Computed values

Crystal; Symmetry; Functional; Remark; Result
MgNbFe2; Fm-3m, #225; PET-OMat-S (machine-learned potential); doubtful: the cell is unstable against strain in DFT; "shear modulus (Hill average) 67.91 GPa; Young's modulus (Hill average) 174.5 GPa; elastic constant C11 222.0 GPa; elastic constant C12 92.04 GPa; elastic constant C44 69.93 GPa; Poisson's ratio (Hill average) 0.285"
Co5PdCu2; R3m, #160; SevenNet-l3i5 (machine-learned potential); -; "shear modulus (Hill average) 63.08 GPa; Young's modulus (Hill average) 170.5 GPa; elastic constant C11 319.1 GPa; elastic constant C12 161.5 GPa; elastic constant C13 113.4 GPa; elastic constant C33 315.3 GPa"